Simulation summary

Task: estimate the DFT (r2SCAN) result for Ca2 Ga4 Ir1 Rh3 (space group P-4m2).
Answer: rhodium 4d occupation number per atom 8.5, centroid of the occupied Rh 4d PDOS (EF = 0) -2.34 eV, iridium 5d occupation number per atom 8.2, centroid of the occupied Ir 5d PDOS (EF = 0) -2.39 eV, gallium 4s occupation number per atom 1.2 and centroid of the occupied Ga 4s PDOS (EF = 0) -6.83 eV

Task: estimate the DFT (r2SCAN) result for Ca2 Ge3 In1 Ir2 (space group Cm).
Answer: bulk elastic modulus 78 GPa

Q: What does DFT (r2SCAN) give for Ag6 Pd1 Y2 (space group C2/m)?
A: The mean atoms-in-molecules (AIM) basin volume for Y is 15.0 Å^3, the mean atoms-in-molecules (AIM) basin volume for Pd is 21.8 Å^3 and the mean atoms-in-molecules (AIM) basin volume for Ag is 20.5 Å^3.

Q: What does DFT (r2SCAN) give for Ni2InSeS2 (space group Cc)?
A: The second-order elastic constant C11 is 112 GPa, the second-order elastic constant C12 is 53.3 GPa, the second-order elastic constant C13 is 46.0 GPa, the second-order elastic constant C22 is 106 GPa, the second-order elastic constant C23 is 29.1 GPa and the second-order elastic constant C33 is 109 GPa.

Q: What does r²SCAN shifted to the HSE06 gap give for Ge1 Np1 O5 Tl1 (space group C2/c)?
A: The n(589 nm) at 24° from the a axis is 2.14, the index of refraction at 23° to the b-axis for a wavelength of 589 nm is 2.15 and the refractive index (589 nm, 15° from c) is 2.19.

Q: What does DFT (r2SCAN) give for Ag1 K1 O6 P2 (space group P2_1/c)?
A: The hole mass along an axis tilted 24° from [101] is 9.1 mₑ and the b-axis hole effective mass is 12 mₑ.

Q: What does r²SCAN+rVV10 give for Ba4 Ni1 Rh2 Zn1 (space group P-6m2)?
A: The Ba 5d PDOS at EF (states/eV/Ba atom) is 0.36, the Ni 3d PDOS at EF (states/eV/Ni atom) is 0.23, the Rh 4d PDOS at EF (states/eV/Rh atom) is 0.20 and the Zn 3d PDOS at EF (states/eV/Zn atom) is 0.003.

Q: What does DFT (r2SCAN) give for Ag1 Au4 Mg3 (space group P4/mmm)?
A: The second-order elastic constant C11 is 154 GPa, the second-order elastic constant C12 is 45.8 GPa, the second-order elastic constant C13 is 97.6 GPa, the second-order elastic constant C33 is 106 GPa, the second-order elastic constant C44 is 57.5 GPa and the second-order elastic constant C66 is 6.7 GPa.